According to r2SCAN+rVV10, a rearranged, otherwise bare β-Ga₂O₃(010) slab with H adatoms at an areal density of 7.3 nm⁻² (1.37 nm² slab cell) (remark: a rebuilt layer, which a real surface needn't reach) has a mean Bader charge (added H bonded to 1 Ga) of -0.37 e and a mean H-Ga bond length (added H bonded to 1 Ga) of 1.539 Å.
At the r2SCAN+rVV10 level, initially clean MgO(100) with 17.0 adsorbed HF molecules per nm² (1.41 nm² slab cell) (remark: a rebuilt layer, which a real surface needn't reach) shows a mean Bader charge (added F bonded to 3 Mg) of -0.91 e and a mean F-Mg bond length (added F bonded to 3 Mg) of 2.003 Å.
According to r2SCAN+rVV10, a reorganized amorphous Ta₂O₅ surface with OH termination after HF adsorption to a coverage of 3.1 nm⁻² (1.27 nm² slab cell) (remark: one patch of a glass that a learned potential made) has a mean Bader charge (added H bonded to 1 O) of 0.63 e and a mean H-O bond length (added H bonded to 1 O) of 0.973 Å.
According to r2SCAN+rVV10, initially clean monoclinic HfO₂(1̄11) with 3.1 O per nm² each replaced by 2 Br (1.31 nm² slab cell) has a mean Bader charge (added Br bonded to 2 Hf) of -0.64 e and a mean Br-Hf bond length (added Br bonded to 2 Hf) of 2.782 Å.
According to r2SCAN+rVV10, initially clean GaN(101̄0) with 2.0 adsorbed HF molecules per nm² (0.99 nm² slab cell) has a mean Bader charge (added H bonded to 1 N) of 0.42 e and a mean H-N bond length (added H bonded to 1 N) of 1.024 Å.
According to r2SCAN+rVV10, Si(110):H with one H on every top-layer Si atom, plus 4.8 adsorbed H per nm² (1.25 nm² slab cell) (remark: a rebuilt layer, which a real surface needn't reach) has a mean Bader charge (added H bonded to 1 Si) of -0.67 e and a mean H-Si bond length (added H bonded to 1 Si) of 1.488 Å.
At the r2SCAN+rVV10 level, aluminum (111) surface, bare before adsorption, with 29.0 × 10¹⁴ F atoms/cm² adsorbed (0.83 nm² slab cell) (remark: a rebuilt layer, which a real surface needn't reach) shows a mean Bader charge (added F bonded to 2 Al, with at least one of those over 0.6 Å above it) of -0.89 e and a mean F-Al bond length (added F bonded to 2 Al, with at least one of those over 0.6 Å above it) of 1.819 Å.
At the r2SCAN+rVV10 level, hydroxylated rutile SnO2(110), with 4.7 terminal OH and 4.7 bridging OH per nm², after adsorbing 3.1 HF per nm² (1.29 nm² slab cell) (remark: sensitive to the slab's thickness) shows a mean Bader charge (added H bonded to 1 O) of 0.62 e and a mean H-O bond length (added H bonded to 1 O) of 0.968 Å.